DFT results

[PBEsol] TbCoAgB2 [I-4m2]: formation energy from the elements = -0.1 eV atom⁻¹
[MACE-MPA-0 (machine-learned potential)] monoclinic TiMoN2 [Cc, no. 9]: formation energy from the elements = -0.9 eV atom⁻¹
[PBEsol] rhombohedral ScFeO3 [R-3, no. 148] (remark: doubtful: it includes the strain energy of another functional's geometry): formation energy from the elements = -2.6 eV atom⁻¹
[PBE] YLuTa2O8 [C2]: formation energy from the elements = -3.2 eV atom⁻¹
[PBEsol] monoclinic CSi3 [C2, no. 5] (remark: doubtful: it includes the strain energy of another functional's geometry): formation energy from the elements = 0.4 eV atom⁻¹
[LDA] tetragonal SnMgO2 [P4/nmm, no. 129]: formation energy from the elements = -2.1 eV atom⁻¹
[revPBE] niccolite (nickel monoarsenide): formation energy from the elements = -0.2 eV atom⁻¹ [experiment: formation enthalpy -72 kJ/mol, or -0.373 eV/atom (hexagonal, 298 K)]
[LDA] tetragonal Pd3Sb [I-4, no. 82]: formation energy from the elements = -0.4 eV atom⁻¹
[PBE] monoclinic TaAl [C2/m, no. 12] (remark: doubtful: it includes the strain energy of another functional's geometry): formation energy from the elements = -0.1 eV atom⁻¹ [experiment: TaAl (phase not stated): formation enthalpy -0.416 eV/atom (298 K)]
[MACE-MPA-0 (machine-learned potential)] monoclinic ZrNiGe2Si2 [C2, no. 5]: formation energy from the elements = -0.1 eV atom⁻¹
[PBE+D3] orthorhombic In2AlP2Sb [Imm2, no. 44]: formation energy from the elements = -0.2 eV atom⁻¹
[r2SCAN] tetragonal KBiHf2O6 [P4/mmm, no. 123]: formation energy from the elements = -2.9 eV atom⁻¹
[vdW-DF2] trigonal ZrPI [P3m1, no. 156]: formation energy from the elements = -1.1 eV atom⁻¹
[PBE] orthorhombic BaSrZrSnO6 [Pmmm, no. 47] (remark: doubtful: it includes the strain energy of another functional's geometry): formation energy from the elements = -2.7 eV atom⁻¹
[MACE-MPA-0 (machine-learned potential)] orthorhombic MnZn2Te3 [Imm2, no. 44] (remark: not the ground state): formation energy from the elements = -0.4 eV atom⁻¹
[MS2] InAl7N8 [P4/mmm] (remark: doubtful: it includes the strain energy of another functional's geometry): formation energy from the elements = -1.1 eV atom⁻¹
[vdW-DF-C09] TaVC [P3m1]: formation energy from the elements = -0.6 eV atom⁻¹
[r2SCAN+D3(BJ)] trigonal Cd2Zn2S3Te [P3m1, no. 156] (remark: doubtful: it includes the strain energy of another functional's geometry): formation energy from the elements = -0.7 eV atom⁻¹
[PBEsol] NbRu [Cmmm]: formation energy from the elements = -0.1 eV atom⁻¹
[PET-OMat-S (machine-learned potential)] tetragonal La2NiLiSb4 [P-4m2, no. 115]: formation energy from the elements = -0.8 eV atom⁻¹
[vdW-DF-C09] monoclinic Mg3CdO4 [C2/m, no. 12] (remark: doubtful: it includes the strain energy of another functional's geometry): formation energy from the elements = -2.6 eV atom⁻¹
[rev-vdW-DF2] rhombohedral Zn2Cd2SeTe3 [R3m, no. 160]: formation energy from the elements = -0.4 eV atom⁻¹
[PBE] tetragonal ScInN2 [P4/mmm, no. 123]: formation energy from the elements = -0.7 eV atom⁻¹
[PBEsol] calcite-type aluminium orthoborate: formation energy from the elements = -2.8 eV atom⁻¹